YCoZn<sub>4</sub> in F-43m was studied in r2SCAN meta-GGA (remark: doubtful: the gap is so narrow that the bands may be inverted), where its average electron effective mass equals 0.77 m_0.
Within HSE06 hybrid DFT, ordered Sr<sub>0.5</sub>Ca<sub>0.5</sub>Mg<sub>2</sub>O<sub>3</sub> in C2/m is found to have a calculated E<sub>g</sub>^dir of 4.984 eV.
PtZr<sub>3</sub>S<sub>6</sub>Se<sub>2</sub> in R-3m (+1.6% strain applied along the [0001] axis) was studied in r²SCAN50, where its calculated band gap E<sub>g</sub> equals 3.34 eV.
Within EV93, C<sub>6</sub>H<sub>5</sub>IN<sub>2</sub> in P-1 (pressurized to 4 GPa) is found to have a calculated E<sub>g</sub>^dir of 1.312 eV.
ordered Hf<sub>0.5</sub>Zr<sub>0.5</sub>Se<sub>1.75</sub>Te<sub>0.25</sub> in Cm (pressurized to 3 GPa) was studied in r2SCAN meta-GGA, where its near-Fermi-level density of states (DOS, window half-width ≈ 0.4 eV) equals 0.134 states/eV per atom.
Pt2Ni3IrAl6 in Amm2 was studied in DFT (PBEsol), where its near-Fermi-level density of states (DOS, window half-width ≈ 0.4 eV) equals 0.407 states/eV per atom.
TiMo<sub>3</sub>Se<sub>6</sub>Te<sub>2</sub> in Imm2 was studied in r²SCAN+D3(BJ), where its lattice constant a equals 3.391 Å, its lattice parameter b equals 26.34 Å, its unit-cell parameter c equals 5.917 Å, its crystal density equals 6.691 g cm⁻³, its mean nearest-neighbor separation equals 2.562 Å and its distance from titanium to the closest atom in its first coordination shell equals 2.537 Å.
NbW<sub>6</sub>Al in P4/mmm (under biaxial strain of +2.4% in the (001) plane) was studied in CHGNet 0.3.0 (machine-learned potential), where its volume equals 16.4 Å3/atom.